According to HSE06 on r²SCAN geometries, an O atom (bonded to 3 In; 3.23 Å from the defect) at interstitial H (charge +1; as a hydroxyl; nearest metals Ga at 2.4 Å, Zn at 2.7 Å, In at 2.7 Å, Ga at 2.8 Å and In at 3.2 Å) in amorphous 3:2:1 indium-gallium-zinc oxide (remark: such values missed their lab check; a learned potential made the glass) has an oxygen-17 quadrupolar coupling C_Q of 4.78 MHz.
At the LAK on r²SCAN geometries level, an O atom (bonded to 1 In and 2 Ga; 3.06 Å from the defect) at interstitial H (charge -1; as a hydroxyl; nearest metals In at 2.6 Å, In at 2.6 Å, Ga at 2.7 Å, Ga at 2.8 Å and Ga at 3.0 Å) in amorphous 1:2:1 indium-gallium-zinc oxide (remark: such values missed their lab check; a learned potential made the glass; metals trap two of the electrons, and in HSE06 such forms are almost never as stable as charge +1; includes a lasting rearrangement of the glass) shows an oxygen-17 quadrupolar coupling C_Q of 3.93 MHz.
At the r²SCAN with semicore states level, an O atom (bonded to 1 In and 2 Ga at 1.87 to 2.17 Å) in non-crystalline In-Ga oxide of metal composition In:Ga = 1:2 (quenched, defect-free, sample ID 8) (remark: such values missed their lab check; a learned potential made the glass) shows an oxygen-17 quadrupolar coupling C_Q of 3.66 MHz.
At the LAK on r²SCAN geometries level, an O atom (bonded to 3 Ga; 3.85 Å from the defect) at interstitial H (charge -1; as a hydroxyl; nearest metals Ga at 2.5 Å, Ga at 2.5 Å, Ga at 2.6 Å, Ga at 2.6 Å and Ga at 3.0 Å) in non-crystalline In-Ga oxide of metal composition In:Ga = 1:5 (remark: such values missed their lab check; a learned potential made the glass; metals trap two of the electrons, and in HSE06 such forms are almost never as stable as charge +1) shows an oxygen-17 quadrupolar coupling C_Q of 3.10 MHz.
According to HSE06 on r²SCAN geometries, an O atom (bonded to 4 Zn; 2.83 Å from the defect) at interstitial H (charge -1; as H on metal; nearest metals In at 1.8 Å, Zn at 1.9 Å, Zn at 2.5 Å, Zn at 3.0 Å and Zn at 3.0 Å) in amorphous In-Ga-Zn oxide (In:Ga:Zn = 1:3:6) (remark: such values missed their lab check; a learned potential made the glass; usually not the lowest form at this charge) has an oxygen-17 quadrupolar coupling C_Q of -1.45 MHz.
According to LAK on r²SCAN geometries, an O atom (bonded to 1 Ga and 2 Zn; 3.09 Å from the defect) at an O vacancy (charge 0; the missing O was bonded to 1 Ga and 3 Zn; nearest metals Ga at 1.4 Å, Zn at 1.6 Å, Zn at 2.2 Å, Zn at 2.3 Å and Zn at 3.2 Å) in non-crystalline Ga-Zn oxide of metal composition Ga:Zn = 1:2 (remark: such values missed their lab check; a learned potential made the glass) has an oxygen-17 quadrupolar coupling C_Q of 4.54 MHz.
According to DFT (r2SCAN), an O atom (bonded to 2 Ga; to 2 Ga and 1 Zn without the defect; 1.68 Å from the defect) at interstitial H (charge +1; as a hydroxyl; nearest metals Ga at 2.3 Å, Ga at 2.4 Å, Ga at 2.6 Å, Ga at 3.3 Å and Ga at 3.3 Å) in amorphous Ga-Zn oxide (Ga:Zn = 2:1) (remark: such values missed their lab check; a learned potential made the glass) has an oxygen-17 quadrupolar coupling C_Q of -4.94 MHz and a η (EFG) of 0.84.
According to HSE06 on r²SCAN geometries, an O atom (bonded to 1 In and 3 Zn; 2.95 Å from the defect) at an O vacancy with one H 3.7 Å away (charge -1; as H on metal; the missing O was bonded to 4 Zn; the metals nearest to the vacant site are Zn at 1.3 Å, Zn at 1.7 Å, Zn at 1.7 Å, Zn at 2.8 Å and In at 3.3 Å) in amorphous In-Zn oxide (In:Zn = 1:3) (remark: such values missed their lab check; a learned potential made the glass; it may ionize in a larger cell; metals trap two of the electrons, and in HSE06 such forms are almost never as stable as charge +1; includes a lasting rearrangement of the glass) has an oxygen-17 quadrupolar coupling C_Q of -1.52 MHz.
According to LAK on r²SCAN geometries, an O atom (bonded to 3 In and 1 Zn at 2.04 to 2.21 Å) in amorphous 5:1:3 indium-gallium-zinc oxide (quenched, defect-free, sample ID 6) (remark: such values missed their lab check; a learned potential made the glass) has an oxygen-17 quadrupolar coupling C_Q of 1.77 MHz.
At the LAK on r²SCAN geometries level, an O atom (bonded to 4 In; 3.77 Å from the defect) at an O vacancy (charge +2; the missing O was bonded to 3 In; nearest metals In at 2.1 Å, In at 2.5 Å, In at 2.8 Å, Zn at 3.0 Å and Zn at 3.3 Å) in amorphous In-Zn oxide (In:Zn = 2:1) (remark: such values missed their lab check; a learned potential made the glass; includes a lasting rearrangement of the glass) shows an oxygen-17 quadrupolar coupling C_Q of 2.86 MHz.
According to DFT (r2SCAN), an O atom (bonded to 5 Zn; to 4 Zn without the defect; 4.00 Å from the defect) at an O vacancy holding one H (charge -1; as H on metal; the missing O was bonded to 4 Zn; nearest metals Zn at 1.9 Å, Zn at 2.0 Å, Zn at 2.1 Å, Zn at 2.2 Å and Zn at 3.4 Å) in amorphous Ga-Zn oxide (Ga:Zn = 1:5) (remark: such values missed their lab check; a learned potential made the glass; it may ionize in a larger cell; metals trap two of the electrons, and in HSE06 such forms are almost never as stable as charge +1) has an oxygen-17 quadrupolar coupling C_Q of -3.26 MHz and a η (EFG) of 0.16.
According to DFT (r2SCAN), an O atom (bonded to 2 In, 1 Ga and 1 Zn; 3.37 Å from the defect) at two interstitial H from a split H2 (charge 0; as one H on metal and a hydroxyl; the metals nearest to either H are Zn at 1.9 Å, In at 1.9 Å, Ga at 2.4 Å, In at 2.5 Å and Zn at 3.2 Å) in amorphous InGaZnO4 with a low mass density of 4.75 g cm⁻³ (remark: such values missed their lab check; a learned potential made the glass) has an oxygen-17 quadrupolar coupling C_Q of 1.85 MHz and a η (EFG) of 0.71.
At the LAK on r²SCAN geometries level, an O atom (bonded to 3 In and 1 Ga; 3.64 Å from the defect) at interstitial H (charge -1; as a hydroxyl; nearest metals In at 2.8 Å, In at 2.9 Å, Ga at 2.9 Å, In at 3.0 Å and In at 3.1 Å) in non-crystalline In-Ga oxide of metal composition In:Ga = 2:1 (remark: such values missed their lab check; a learned potential made the glass; metals trap two of the electrons, and in HSE06 such forms are almost never as stable as charge +1; includes a lasting rearrangement of the glass) shows an oxygen-17 quadrupolar coupling C_Q of -0.92 MHz.
According to r²SCAN with semicore states, an O atom (bonded to 3 Ga at 1.81 to 1.96 Å) in non-crystalline Ga-Zn oxide of metal composition Ga:Zn = 5:1 (quenched, defect-free, sample ID 4) (remark: such values missed their lab check; a learned potential made the glass) has an oxygen-17 quadrupolar coupling C_Q of 5.22 MHz.
At the DFT (r2SCAN) level, an O atom (bonded to 1 In, 1 Ga and 1 Zn; 3.43 Å from the defect) at interstitial H (charge -1; as H on metal; nearest metals In at 1.8 Å, In at 2.2 Å, Ga at 2.7 Å, Zn at 2.8 Å and Ga at 2.9 Å) in amorphous In-Ga-Zn oxide (In:Ga:Zn = 2:1:2) (remark: such values missed their lab check; a learned potential made the glass; usually not the lowest form at this charge) shows an oxygen-17 quadrupolar coupling C_Q of 3.65 MHz and a η (EFG) of 0.84.
At the r²SCAN with semicore states level, an O atom (bonded to 3 Ga at 1.87 to 1.92 Å) (the lower in coupling of 2 such) in amorphous-phase Ga2O3 (quenched, defect-free, sample ID 8) (remark: such values missed their lab check; a learned potential made the glass) shows an oxygen-17 quadrupolar coupling C_Q of 4.03 MHz.
At the DFT (r2SCAN) level, an O atom (bonded to 1 Ga and 2 Zn; 2.97 Å from the defect) at interstitial H (charge +1; as a hydroxyl; nearest metals Zn at 2.4 Å, Zn at 2.5 Å, Zn at 2.5 Å, Ga at 3.0 Å and Zn at 3.0 Å) in non-crystalline Ga-Zn oxide of metal composition Ga:Zn = 1:1 (remark: such values missed their lab check; a learned potential made the glass) shows an oxygen-17 quadrupolar coupling C_Q of 4.70 MHz and a η (EFG) of 0.43.
According to LAK on r²SCAN geometries, an O atom (bonded to 4 In; 3.27 Å from the defect) at an O vacancy (charge +2; the missing O was bonded to 4 In; nearest metals In at 2.1 Å, In at 2.1 Å, In at 2.6 Å, In at 3.0 Å and In at 3.5 Å) in amorphous-phase In2O3 (remark: such values missed their lab check; a learned potential made the glass) has an oxygen-17 quadrupolar coupling C_Q of 2.19 MHz.
According to DFT (r2SCAN), an O atom (bonded to 3 In and 1 Zn; 3.70 Å from the defect) at an O vacancy holding two H (charge 0; as two H on metals; the missing O was bonded to 1 In and 2 Zn; nearest metals Zn at 1.9 Å, In at 2.1 Å, Zn at 2.1 Å, Zn at 2.8 Å and Zn at 3.0 Å) in amorphous 5:1:6 indium-gallium-zinc oxide (remark: such values missed their lab check; a learned potential made the glass; includes a lasting rearrangement of the glass) has an oxygen-17 quadrupolar coupling C_Q of 2.83 MHz and a η (EFG) of 0.28.
According to HSE06 on r²SCAN geometries, an O atom (bonded to 2 In and 1 Ga; 3.09 Å from the defect) at an O vacancy (charge +2; the missing O was bonded to 3 In; nearest metals In at 2.7 Å, In at 2.7 Å, Ga at 2.8 Å, In at 2.9 Å and In at 3.2 Å) in non-crystalline In-Ga oxide of metal composition In:Ga = 1:1 (remark: such values missed their lab check; a learned potential made the glass) has an oxygen-17 quadrupolar coupling C_Q of 5.40 MHz.
According to LAK on r²SCAN geometries, an O atom (bonded to 2 Ga and 1 Zn; 3.98 Å from the defect) at an O vacancy holding two H (charge +2; as one H on metal and a hydroxyl; the missing O was bonded to 1 Ga and 3 Zn; nearest metals Zn at 1.8 Å, Zn at 1.9 Å, Ga at 2.2 Å, Zn at 2.9 Å and Ga at 3.3 Å) in amorphous 1:3:2 indium-gallium-zinc oxide (remark: such values missed their lab check; a learned potential made the glass) has an oxygen-17 quadrupolar coupling C_Q of 5.07 MHz.
At the LAK on r²SCAN geometries level, an O atom (bonded to 1 In and 3 Zn at 1.97 to 2.11 Å) in non-crystalline In-Zn oxide of metal composition In:Zn = 1:1 (quenched, defect-free, sample ID 6) (remark: such values missed their lab check; a learned potential made the glass; the sign means little, as η is near 1) shows an oxygen-17 quadrupolar coupling C_Q of 2.32 MHz.
At the DFT (r2SCAN) level, an O atom (neighbours Ga at 1.97 Å (which has 4 O), Ga at 1.98 Å (4 O), Zn at 1.99 Å (4 O), In at 2.31 Å (5 O); 1.99 Å from the defect) at an O vacancy (charge +2; the missing O was bonded to 1 Ga and 3 Zn; nearest metals Zn at 1.7 Å, Zn at 2.4 Å, Ga at 2.4 Å, Zn at 3.0 Å and Ga at 3.3 Å) in amorphous In-Ga-Zn oxide (In:Ga:Zn = 1:1:2) (remark: such values missed their lab check; a learned potential made the glass; includes a lasting rearrangement of the glass) shows an oxygen-17 quadrupolar coupling C_Q of -1.95 MHz and a η (EFG) of 0.07.
At the DFT (r2SCAN) level, an O atom (bonded to 4 In; 3.50 Å from the defect) at an O vacancy (charge 0; the missing O was bonded to 3 In; nearest metals In at 1.6 Å, In at 1.7 Å, In at 2.0 Å and In at 3.8 Å) in non-crystalline In-Zn oxide of metal composition In:Zn = 5:1 (remark: such values missed their lab check; a learned potential made the glass) shows an oxygen-17 quadrupolar coupling C_Q of 1.83 MHz and a η (EFG) of 0.87.
At the LAK on r²SCAN geometries level, an O atom (bonded to 2 Ga and 1 Zn; 2.51 Å from the defect) at an O vacancy holding two H (charge 0; as two H on metals; the missing O was bonded to 1 In, 2 Ga and 1 Zn; nearest metals Ga at 2.0 Å, Ga at 2.2 Å, In at 2.3 Å, Zn at 2.8 Å and Ga at 3.4 Å) in amorphous In-Ga-Zn oxide (In:Ga:Zn = 2:3:1) (remark: such values missed their lab check; a learned potential made the glass) shows an oxygen-17 quadrupolar coupling C_Q of 4.18 MHz.
At the LAK on r²SCAN geometries level, an O atom (bonded to 2 In and 1 Zn; 3.86 Å from the defect) at an O vacancy (charge 0; the missing O was bonded to 1 In, 1 Ga and 2 Zn; nearest metals Ga at 1.5 Å, Zn at 1.7 Å, Zn at 2.1 Å, In at 2.4 Å and Zn at 3.4 Å) in amorphous 4:2:3 indium-gallium-zinc oxide (remark: such values missed their lab check; a learned potential made the glass) shows an oxygen-17 quadrupolar coupling C_Q of 5.42 MHz.
At the DFT (r2SCAN) level, an O atom (bonded to 1 In and 3 Zn; 3.26 Å from the defect) at interstitial H (charge +1; as a hydroxyl; nearest metals Zn at 2.4 Å, Zn at 2.5 Å, Zn at 2.5 Å, Zn at 2.6 Å and Zn at 2.6 Å) in non-crystalline In-Zn oxide of metal composition In:Zn = 1:5 (remark: such values missed their lab check; a learned potential made the glass; includes a lasting rearrangement of the glass) shows an oxygen-17 quadrupolar coupling C_Q of -2.94 MHz and a η (EFG) of 0.73.
According to DFT (r2SCAN), an O atom (bonded to 3 Ga; 3.10 Å from the defect) (the lower in coupling of 2 such) at interstitial H (charge -1; as H on metal; nearest metals Ga at 1.7 Å, Ga at 1.8 Å, Ga at 2.6 Å, Zn at 2.7 Å and In at 3.1 Å) in amorphous 1:4:1 indium-gallium-zinc oxide (remark: such values missed their lab check; a learned potential made the glass; usually not the lowest form at this charge) has an oxygen-17 quadrupolar coupling C_Q of 5.67 MHz and a η (EFG) of 0.17.
At the DFT (r2SCAN) level, an O atom (bonded to 2 In and 2 Zn; 2.29 Å from the defect) at interstitial H (charge +1; as a hydroxyl; nearest metals Zn at 2.4 Å, Zn at 2.4 Å, Zn at 2.5 Å, Zn at 2.6 Å and In at 2.8 Å) in non-crystalline In-Zn oxide of metal composition In:Zn = 1:2 (remark: such values missed their lab check; a learned potential made the glass) shows an oxygen-17 quadrupolar coupling C_Q of 1.69 MHz and a η (EFG) of 0.89.